First-principles data

| Formula | Case | Method | Remark | Result |
|---|---|---|---|---|
| bilayer of WSSe (S-W-Se from the bottom) on WSSe (Se-W-S from the bottom) with its upper layer shifted 1/6 of the cell's long diagonal from AbA AbA stacking | at -2% biaxial strain, sites lettered from the bottom, anions in capitals, AbA BcB is at 1/3 | r²SCAN+rVV10 | not checked against measurements | energy relative to AbA BcB stacking 42.14 meV per unit cell; interlayer spacing between the facing atomic planes 3.461 Å; electrostatic potential step (vacuum above minus below) -9.5 mV |
| a bilayer of H-MoSTe (Te-Mo-S from the bottom) on MoSe2 midway between AbA BcB and AbA CaC stacking | sites lettered from the bottom, anions in capitals, strained to a common lattice | rev-vdW-DF2 | not checked against measurements; sensitive to the choice of valence shells | energy relative to AbA BcB stacking 12.21 meV per unit cell; interlayer spacing between the facing atomic planes 3.477 Å |